Simulation summary

At the r2SCAN on HSE06 geometries level, a vacant Ga site (Va_Ga) in 3C-GaP (charge 0, spin 3/2, about Td symmetry, nucleus: Ga with 4 P at 2.36 Å, 7.16 Å from the atom with the most spin, mean of 4 alike) shows a net spin within the atom's Voronoi cell of 0.000 electrons. At the ωB97M-V/SMD//B3LYP-D4 level, the aqueous oxidation of the Ge-Si bond of Ge(SiH3)(OH)2-SiH3 (a cluster model of SiGe) by H2O2 (2 further explicit waters, etchant at 1 mol/L, multistep oxidation) (remark: this method missed its lab check; ωB97M-V's barriers for Ge and SiGe are far above those from measured etch rates) shows a gas-phase electronic contribution to the activation free energy at 25 °C of 16.0 kJ mol⁻¹, a ΔΔG‡_solv (continuum model, 25 °C) of 18.4 kJ mol⁻¹, a zero-point correction to the Gibbs free energy barrier at 25 °C of 1.4 kJ mol⁻¹, a ΔH_therm contribution to ΔG‡(25 °C) of -0.4 kJ mol⁻¹ and an activation entropy term −TΔS‡ at 25 °C of 50.9 kJ mol⁻¹. According to PBE0-D3(BJ)//ωB97X-D3(BJ), gaseous Nb(NtBu)Cl (name: (tert-butylimido)chloroniobium) (remark: not checked against measurements; a ground state's spin is unsure) has an electron affinity (adiabatic) of 1.44 eV and a vertical photodetachment energy of the anion of 1.81 eV. At the HSE06 level, a substitutional In impurity at the Ta site (In_Ta) in ferroelectric LiTaO3 [R3c] shows a shortest In–O bond length, q = +4 of 1.99 angstrom, a displacement of In from the lattice site in charge state +4 of 0.50 angstrom, a shortest In–O bond length, q = +3 of 2.01 angstrom, a displacement of In from the lattice site in charge state +3 of 0.39 angstrom, a shortest In–O bond length, q = +2 of 2.01 angstrom and a displacement of In from the lattice site in charge state +2 of 0.15 angstrom. According to r2SCAN, an ordered alloy with B on 1 of 32 Si sites in Si [Fd-3m] (neutral Si31B cell of symmetry I-43m, in tension along [111], other stresses relaxed) has a true tensile stress σ at ε = 15% of 21.0 GPa, a true tensile stress σ at ε = 16.2% of 21.6 GPa and a true tensile stress σ at ε = 16.9% of 21.7 GPa. According to r2SCAN, fcc Cu(111) / ≈10 Å melt-quenched a-W5Si3 / fcc Cu(111) (lowest-energy one of 3 small samples, layers from the bottom up, close-packed rows in parallel, electrodes twinned) (remark: a learned potential made the glass) has an average Bader charge per W atom in the interlayer of 0.21 e and an average Bader charge per Si atom in the interlayer of -0.25 e. At the r2SCAN+rVV10 on rescaled r2SCAN geometries level, He trapped at a vacancy of Ru in RuAl [Pm-3m] (remark: not checked against measurements) shows a log₁₀ c_v for 50% He trapping at 100 °C (c_v in vacancies per host atom) of -42.5, a log₁₀ c_v for 50% He trapping at 400 °C (c_v in vacancies per host atom) of -23.5 and a log₁₀ c_v for 50% He trapping at 800 °C (c_v in vacancies per host atom) of -14.8. According to HSE06//r2SCAN+rVV10, initially bare NiO(100), after replacing 5.8 O per nm² by 2 Cl each (1.38 nm² cell) (remark: a rebuilt layer, which a real surface needn't reach) has a VBM of the upper half of the slab vs. vacuum of -6.86 eV and a LUMO level of the upper half of the slab relative to vacuum of -4.64 eV.